Crystal & Case & Method & Calculated energy band gap [eV] & lab value \\
\hline
beta-Si₃N₄ & -1.2% isotropic strain within the (0001) plane & revPBE+D3(BJ) & 4.15 & unstrained Si3N4 (amorphous): band gap = 5.0 eV (stoichiometric) \\